Computed values

r2SCAN predicts that CY2 electride has a magnetization M of 0.1 μB per atom.